DFT results

Task: estimate the HSEsol result for TiMo5Al2 (P-4m2).
Answer: near-Fermi-level density of states (DOS, window half-width ≈ 0.4 eV) 0.420 states/eV per atom

Task: estimate the r²SCAN result for Ca substituting for Mg in MgSc3Ir2 (P4/mmm) (1 in 4).
Answer: near-Fermi-level density of states (DOS, window half-width ≈ 0.4 eV) 0.551 states/eV per atom

Task: estimate the v2-sregTM result for neutral antisite aluminum on the indium sublattice in Mg9In2Al (P4/mmm, no. 123) (48-atom cell).
Answer: near-Fermi-level density of states (DOS, window half-width ≈ 0.4 eV) 0.407 states/eV per atom

Q: What does PBEsol give for a neutral Sc vacancy (next to 1 As and 5 S) in Sc4AsS3 (I4/mmm) (32-atom cell)?
A: The near-Fermi-level density of states (DOS, window half-width ≈ 0.4 eV) is 0.404 states/eV per atom.